Calculated properties

## rhombohedral SbBiSeTe2 (R3m), sheet, 1-layer-thick film
HSE06@PBE results
calculated smallest direct gap: 1.440 eV

## monoclinic In3PAsSb (Cm)
DFT-PBEsol results
shortest distance between two atoms: 2.552 Å